Simulation summary

gaseous InF2I, name: difluoroiodoindium by ωB97X-D3(BJ) -> center–ligand internuclear distance R(In–F) 1.930 angstrom, d(In–I) 2.562 angstrom, θ(F–In–F) 111 deg, ∠F–In–I 124 deg
gaseous InFBr2⁺, doublet, cation of: dibromofluoroindium by ωB97X-D3(BJ) -> d(In–F) 1.875 angstrom, center–ligand internuclear distance R(In–Br) 2.468 angstrom, θ(Br–In–Br) 74 deg, smallest Br–In–F bond angle 142 deg, largest bromine–indium–fluorine bond angle 143 deg
transition state for the gas-phase silylation reaction InF3 + Si2H6 → In(SiH3)F2 + SiH3F, singlet path by ωB97X-D3(BJ) -> r(In–F) for the bond being broken 2.10 angstrom, Mayer bond order of the breaking In–F bond 0.38, silicon–silicon separation in the breaking bond 2.44 angstrom, Mayer bond index of the cleaving Si–Si bond 0.78, In···Si separation in the nascent bond 2.63 angstrom, In–Si Mayer bond order (forming bond) 0.40